DFT results

With r2SCAN with spin-orbit coupling, we obtain for SrAg2GeS4 in I222 a VBM spin splitting (r2SCAN) of 1 meV, a valence-band-edge Rashba constant calculated with r²SCAN of 0.06 eV Å, a r2SCAN share of the spin texture along one axis near the VBM of 70 %, an overall weight of one spin axis in the VB-edge spin texture with the r2SCAN meta-GGA of 70 % and a r2SCAN spin splitting at the conduction band minimum of 0.000 meV. With r2SCAN with spin-orbit coupling, we obtain for indium(III) bromide (InBr3) in C2/m, #12 a VBM spin splitting (r2SCAN) of 0.000 meV, a valence-band-edge Rashba constant calculated with r²SCAN of 0.00 eV Å, a r2SCAN spin splitting at the conduction band minimum of 0.000 meV, a Rashba parameter at the conduction band minimum (r2SCAN) of 0.00 eV Å and a valley splitting Δv of the valence band edge at the r²SCAN level of 0.000 meV. Calculations on W2MoSe4S2 in P3m1, #156 with r2SCAN with spin-orbit coupling yield a VBM spin splitting (r2SCAN) of 355 meV, a r2SCAN spin splitting at the conduction band minimum of 18 meV and a valley splitting Δv of the valence band edge at the r²SCAN level of 355 meV. With r2SCAN with spin-orbit coupling, we obtain for AgScS2 in R3m a VBM spin splitting (r2SCAN) of 2 meV, a valence-band-edge Rashba constant calculated with r²SCAN of 0.10 eV Å, a r2SCAN spin splitting at the conduction band minimum of 1 meV, a Rashba parameter at the conduction band minimum (r2SCAN) of 0.03 eV Å and a valley splitting Δv of the valence band edge at the r²SCAN level of 0.000 meV. With r2SCAN with spin-orbit coupling, we obtain for CsPbBiS3 in P3m1, #156 a VBM spin splitting (r2SCAN) of 6 meV, a r2SCAN spin splitting at the conduction band minimum of 0.000 meV, a Rashba parameter at the conduction band minimum (r2SCAN) of 0.02 eV Å and a valley splitting Δv of the valence band edge at the r²SCAN level of 6 meV. Calculations on antimony sulfide iodide (SbSI) in Pnma, #62 with r2SCAN with spin-orbit coupling yield a VBM spin splitting (r2SCAN) of 0.000 meV, a valence-band-edge Rashba constant calculated with r²SCAN of 0.00 eV Å, a r2SCAN spin splitting at the conduction band minimum of 0.000 meV, a Rashba parameter at the conduction band minimum (r2SCAN) of 0.00 eV Å and a valley splitting Δv of the valence band edge at the r²SCAN level of 0.000 meV. Calculations on Hg3HfCl6 in P-1, #2 with r2SCAN with spin-orbit coupling yield a VBM spin splitting (r2SCAN) of 0.000 meV, a valence-band-edge Rashba constant calculated with r²SCAN of 0.00 eV Å, a r2SCAN spin splitting at the conduction band minimum of 0.000 meV, a Rashba parameter at the conduction band minimum (r2SCAN) of 0.00 eV Å and a valley splitting Δv of the valence band edge at the r²SCAN level of 0.000 meV. Calculations on Ba3PbS4 in I4/mmm, #139 with r2SCAN with spin-orbit coupling yield a VBM spin splitting (r2SCAN) of 0.000 meV, a valence-band-edge Rashba constant calculated with r²SCAN of 0.00 eV Å, a r2SCAN spin splitting at the conduction band minimum of 0.000 meV, a Rashba parameter at the conduction band minimum (r2SCAN) of 0.00 eV Å and a valley splitting Δv of the valence band edge at the r²SCAN level of 0.000 meV.